HISS gives Mg2AgZn2Hg (C2/m) a density of states within about 0.2 eV of the Fermi level of 0.220 states/eV per atom.
HSE06 gives TiPtAg (P4/nmm) a density of states within about 0.2 eV of the Fermi level of 0.306 states/eV per atom.
mBEEF predicts that TaSe2F (Imma) has a density of states within about 0.2 eV of the Fermi level of 0.188 states/eV per atom.
HSE06 gives Y4AsSbBi2 (P2/m) (cell parameters taken from Sc4AsSbBi2) a density of states within about 0.2 eV of the Fermi level of 0.097 states/eV per atom.
PBEsol predicts that NbCoNiAl (F-43m) (+1% uniaxial strain along [111]) has a density of states within about 0.2 eV of the Fermi level of 1.005 states/eV per atom, a mean Fermi velocity of 2.109 10⁵ m/s, a spin polarisation near the Fermi level of -21.48 %, a largest spin moment on one atom of 0.489 μB, an energy relative to the unstrained cell of 0.906 meV/atom and a uniaxial stress, positive in tension of 1.945 GPa.
BLYP gives AuB (I4/mmm) (on the lattice of PtB) a density of states within about 0.2 eV of the Fermi level of 0.456 states/eV per atom and a mean Fermi velocity of 6.616 10⁵ m/s.
TM gives Co2CaO6 (P-31m) (+2.25% [11-20] uniaxial strain) a density of states within about 0.2 eV of the Fermi level of 0.517 states/eV per atom, a spin polarisation near the Fermi level of -99.97 % and a largest spin moment on one atom of 1.047 μB.
OFR2 gives PtCuTi (P63/mmc) (cell parameters taken from TiIrPt) a density of states within about 0.2 eV of the Fermi level of 0.780 states/eV per atom.
optB88-vdW predicts that PdRuGe (P63/mmc) has a density of states within about 0.2 eV of the Fermi level of 0.809 states/eV per atom.
PBEsol gives MoTiNb2 (F-43m) (cell parameters taken from Nb2WMo) a density of states within about 0.2 eV of the Fermi level of 1.452 states/eV per atom and a mean Fermi velocity of 4.555 10⁵ m/s.
SOGGA11 predicts that InFe6Si (P4/mmm) has a density of states within about 0.2 eV of the Fermi level of 0.948 states/eV per atom, a spin polarisation near the Fermi level of -39.38 % and a largest spin moment on one atom of 2.581 μB.
PBEsol gives V2TiTaN4 (Pmm2) a density of states within about 0.2 eV of the Fermi level of 0.548 states/eV per atom, a shear modulus (Hill average) of 226.5 GPa, a Young's modulus (Hill average) of 553.0 GPa, a Poisson's ratio (Hill average) of 0.221, a longitudinal speed of sound in a polycrystal of 8.540 km/s and a transverse speed of sound in a polycrystal of 5.113 km/s.
sX-LDA gives CuPt2Si (P4/mmm) (cell parameters taken from Rh2CuSi) a density of states within about 0.2 eV of the Fermi level of 0.277 states/eV per atom and a mean Fermi velocity of 8.050 10⁵ m/s.
MS-B86bl predicts that Ga2W (Cmcm) (cell parameters taken from WAl2) has a density of states within about 0.2 eV of the Fermi level of 0.258 states/eV per atom.
r²SCAN+rVV10 predicts that IrLa2Te (R-3m) has a density of states within about 0.2 eV of the Fermi level of 0.627 states/eV per atom and a mean Fermi velocity of 4.292 10⁵ m/s.
OFR2 gives Al4CuSi (R-3m) a density of states within about 0.2 eV of the Fermi level of 0.293 states/eV per atom.
r2SCAN gives Hf2NbAg (P4/mmm) a density of states within about 0.2 eV of the Fermi level of 0.943 states/eV per atom, a mean Fermi velocity of 3.935 10⁵ m/s, a Drude plasma energy (mean over directions) of 4.979 eV, a Drude plasma energy (in the basal plane) of 5.317 eV, a Drude plasma energy (along c) of 4.222 eV and a resistivity times mean free path, ρλ (mean over directions) of 9.358 10⁻¹⁶ Ω m².
PBEsol gives PbGe (Pmm2) (on the lattice of SnGe) a density of states within about 0.2 eV of the Fermi level of 0.193 states/eV per atom.
LDA (VWN) gives InRe (P6/mmm) a density of states within about 0.2 eV of the Fermi level of 0.405 states/eV per atom.
AM05 predicts that NbTa (Cmme) (cell parameters taken from TaW) has a density of states within about 0.2 eV of the Fermi level of 1.319 states/eV per atom and a mean Fermi velocity of 4.742 10⁵ m/s.
HSE06 predicts that CoIr2Ba (R3m) has a density of states within about 0.2 eV of the Fermi level of 0.351 states/eV per atom, a spin polarisation near the Fermi level of -10.37 % and a largest spin moment on one atom of 2.022 μB.
PBEsol gives SnMo2Ti (Ama2) a density of states within about 0.2 eV of the Fermi level of 0.572 states/eV per atom, a shear modulus (Hill average) of 90.37 GPa, a Young's modulus (Hill average) of 235.3 GPa, a Poisson's ratio (Hill average) of 0.302, a longitudinal speed of sound in a polycrystal of 5.917 km/s and a transverse speed of sound in a polycrystal of 3.151 km/s.
HSE06 predicts that Ga4InAsSb4 (R3m) has a density of states within about 0.2 eV of the Fermi level of 0.026 states/eV per atom.
LDA predicts that In3CuY (I4mm) has a density of states within about 0.2 eV of the Fermi level of 0.219 states/eV per atom.
LDA predicts that TaHfS3Se (P3m1) has a density of states within about 0.2 eV of the Fermi level of 0.413 states/eV per atom.
LDA predicts that zirconium monosulfide (P4/nmm) has a density of states within about 0.2 eV of the Fermi level of 0.652 states/eV per atom.
LDA gives CoIrRuTa (Pmmm) a density of states within about 0.2 eV of the Fermi level of 0.876 states/eV per atom and a mean Fermi velocity of 3.916 10⁵ m/s.
LDA gives ZrW2S2Se4 (P-3m1) a density of states within about 0.2 eV of the Fermi level of 0.324 states/eV per atom.
LDA gives ScBiS2 (C2/c) a density of states within about 0.2 eV of the Fermi level of 0.136 states/eV per atom.
HSE03 predicts that InNiBa (P63/mmc) has a density of states within about 0.2 eV of the Fermi level of 0.707 states/eV per atom.
r2SCAN gives AlCuRh2 (P4/mmm) a density of states within about 0.2 eV of the Fermi level of 0.951 states/eV per atom, a mean Fermi velocity of 2.877 10⁵ m/s, a Drude plasma energy (mean over directions) of 4.873 eV, a Drude plasma energy (in the basal plane) of 4.651 eV, a Drude plasma energy (along c) of 5.290 eV and a resistivity times mean free path, ρλ (mean over directions) of 8.095 10⁻¹⁶ Ω m².
MS-B86bl predicts that CaCo2BP (I4mm) has a density of states within about 0.2 eV of the Fermi level of 0.324 states/eV per atom.